Simulation summary

Compound; System; Theory; Calculated band gap [eV]
RuFeIr3; (001) film, about 10 Å thick (on the ordered crystal's own axes), with Co for the outermost Ir; HSE06; 0.0